LDA run on ordered Ir₂Te₁.₂₅S₁.₇₅ [P1] finished: calculated VBM–CBM gap = 0.0 eV
N12-SX run on Cd2HgSeTe2 [Cm], (010) surface, 4.5 Å film finished: CBM depth below vacuum = 3.2 eV
rev-vdW-DF2 run on AuNiSb [F4̄3m], substitutional Hg on the Au site (Hg_{Au}), 1 in every 8 substituted finished: D(E) averaged from about 0.4 eV below to about 0.4 eV above EF = 0.548 states/eV per atom
GW (G₀W₀@r2SCAN) run on LaBiO2IBr [Imm2] finished: median optical transition energy = 7.445 eV